{"formula": "Sc4CSe3", "sg": "Cmmm, orthorhombic", "case": "vanadium replacing Sc (12-fold site), on 1 of 16 sublattice sites", "xc": "r²SCAN", "a [Å]": 7.562, "unit-cell parameter b [Å]": 10.62, "c [Å]": 3.648, "mean distance between the dopant and the closest atom [Å]": 2.187, "ΔV/V (per-atom volumes) [%]": -0.814}
{"formula": "MgScMoO4", "sg": "Imma, orthorhombic", "case": "Ta_Mo, 12.5% Ta doping", "xc": "r²SCAN", "a [Å]": 5.678, "unit-cell parameter b [Å]": 6.373, "c [Å]": 8.862, "ΔV/V (per-atom volumes) [%]": 0.589}